Simulation summary

1. 180°-twisted PtSe2 bilayer with AbC CbA stacking, out-of-plane pressure of 2 GPa, stacking labeled bottom to top, anions in uppercase: optB86b-vdW (remark: not checked against measurements; sensitive to the choice of valence shells) relative stacking energy (enthalpy) with AbC AcB set to zero 259.82 meV per unit cell, interlayer gap Δz between the interfacial atomic planes 3.450 Å
2. an antiparallel bilayer of PtS2 in AbC CbA stacking, under a vertical pressure of 2 GPa, sites lettered from the bottom, anions in capitals: r2SCAN+rVV10 (remark: not checked against measurements) relative stacking energy (enthalpy) with AbC AcB set to zero 203.05 meV per unit cell, interlayer gap Δz between the interfacial atomic planes 3.445 Å
3. antiparallel bilayer ZrSe2 halfway between the AbC AcB and AbC BaC stackings, out-of-plane pressure of 4 GPa, stacking labeled bottom to top, anions in uppercase: HSE06-D3(BJ) on r2SCAN+rVV10 geometries (remark: not checked against measurements; sensitive to the layer spacing, which this method didn't relax) relative stacking energy (enthalpy) with AbC AcB set to zero 47.04 meV per unit cell
4. 180°-twisted SnS2 bilayer with AbC CbA stacking, out-of-plane pressure of 8 GPa, stacking labeled bottom to top, anions in uppercase: r2SCAN+rVV10 (remark: not checked against measurements) relative stacking energy (enthalpy) with AbC AcB set to zero 471.70 meV per unit cell, interlayer gap Δz between the interfacial atomic planes 3.124 Å
5. antiparallel bilayer HfS2 halfway between the AbC AcB and AbC BaC stackings, out-of-plane pressure of 8 GPa, stacking labeled bottom to top, anions in uppercase: optB86b-vdW (remark: not checked against measurements; sensitive to the choice of valence shells) relative stacking energy (enthalpy) with AbC AcB set to zero 54.06 meV per unit cell, interlayer gap Δz between the interfacial atomic planes 2.564 Å
6. 180°-twisted SnSe2 bilayer with AbC CbA stacking, out-of-plane pressure of 8 GPa, stacking labeled bottom to top, anions in uppercase: HSE06-D3(BJ) on r2SCAN+rVV10 geometries (remark: not checked against measurements; sensitive to the layer spacing, which this method didn't relax) relative stacking energy (enthalpy) with AbC AcB set to zero 672.87 meV per unit cell